r2SCAN predicts that a-Si–Al–O–N (25.7 at.% Si, 15.7 at.% Al, 25.8 at.% O and 32.8 at.% N) (remark: a learned potential made the glass) has an ε(0) of 8.361.